| Formula | Space group | Case | Theory | Result |
|---|---|---|---|---|
| Nb₂FeNi₉ | No. 123 | in the Zr₂FeNi₉ lattice | HISS | electronic density of states near the Fermi level (within about 0.4 eV) 0.458 states/eV per atom; degree of spin polarisation around E_F 0.27 %; largest local magnetic moment (spin contribution) 3.631 Bohr magnetons |
| AlBiS | Pnma | - | mBEEF | electronic density of states near the Fermi level (within about 0.4 eV) 0.207 states/eV per atom |
| Al6N3As2Sb | Cm | - | r2SCAN-L | electronic density of states near the Fermi level (within about 0.4 eV) 0.123 states/eV per atom |
| ZrTi₇Au₂Ag₂ | No. 107 | (001) biaxial strain, ε_∥ = +2.25%, ε_⊥ = 0 | PBEsol | electronic density of states near the Fermi level (within about 0.4 eV) 0.790 states/eV per atom; strain energy 12.69 meV per atom; average in-plane normal stress (+ tensile, − compressive) 5.481 GPa |
| CdSiAs₂ (cadmium silicon arsenide) | No. 8 | - | LDA | electronic density of states near the Fermi level (within about 0.4 eV) 0.285 states/eV per atom |
| Sc₂HfZr₃Zn₆ | No. 107 | - | SCAN+rVV10 | electronic density of states near the Fermi level (within about 0.4 eV) 0.659 states/eV per atom |
| Sn₁₃C | No. 119 | under 1 GPa | PBEsol | electronic density of states near the Fermi level (within about 0.4 eV) 0.213 states/eV per atom |
| AuNiCo6In4 | P3m1 | - | r²SCAN | electronic density of states near the Fermi level (within about 0.4 eV) 0.653 states/eV per atom; degree of spin polarisation around E_F -53.31 %; largest local magnetic moment (spin contribution) 2.199 Bohr magnetons |
| Mo₃Pt₅ | No. 55 | - | LDA | electronic density of states near the Fermi level (within about 0.4 eV) 1.019 states/eV per atom |
| CaMgPb₂P₄ | No. 40 | - | r²SCAN | electronic density of states near the Fermi level (within about 0.4 eV) 0.240 states/eV per atom; energy relative to the ordered I4̄ structure 56.71 meV per atom |
| Au₄MnNiGe₂S₈ | No. 38 | - | TM | electronic density of states near the Fermi level (within about 0.4 eV) 0.376 states/eV per atom; degree of spin polarisation around E_F 8.45 %; largest local magnetic moment (spin contribution) 4.119 Bohr magnetons |
| Co6Al2BC | R-3m | - | PBEsol | electronic density of states near the Fermi level (within about 0.4 eV) 0.751 states/eV per atom; degree of spin polarisation around E_F -11.71 %; largest local magnetic moment (spin contribution) 0.176 Bohr magnetons |
| TiPt₄S₄Se₆ | No. 156 | applied [11̄00]–[0001] shear of +2.25% | rev-vdW-DF2 | electronic density of states near the Fermi level (within about 0.4 eV) 0.305 states/eV per atom; strain energy 0.807 meV per atom; tangential stress 0.561 GPa |
| Mo₂S₂SeTe | No. 11 | - | optB88-vdW | electronic density of states near the Fermi level (within about 0.4 eV) 0.314 states/eV per atom |
| HfNbO₄ | No. 113 | - | PBEsol | electronic density of states near the Fermi level (within about 0.4 eV) 0.542 states/eV per atom |
| Si₅S₆ | No. 12 | uniaxially strained by +0.8% along [100] | PBEsol | electronic density of states near the Fermi level (within about 0.4 eV) 0.287 states/eV per atom; strain energy 0.334 meV per atom; stress along the uniaxial loading direction (positive for tension) 0.811 GPa |